First-principles data

formula  case  method  remark  in-plane normal stress of the equally strained bulk along the 7.32 Å lattice vector (positive in tension) [GPa]  in-plane normal stress of the equally strained bulk transverse to the 7.32 Å lattice vector (positive in tension) [GPa]  magnitude of the in-plane shear stress along the 7.32 Å cell edge in the bulk crystal at the same strain [GPa]  tensile (+) or compressive (−) surface stress along the cell's 7.32 Å axis [N/m]  surface stress component perpendicular to the 7.32 Å axis (positive in tension) [N/m]  magnitude of the shear component of the surface stress along the 7.32 Å axis [N/m]
free-standing HfO2 slab (parent phase: polar orthorhombic Pca21, orientation: (111), cation layers: 5)  polar axis c, at +3% biaxial strain, with 1 × (OH⁻ added on the positive face and H⁺ added on the negative face) per 48 Å² cell  r²SCAN+rVV10  not checked against measurements  9.93  9.89  1.19  3.46  1.90  0.49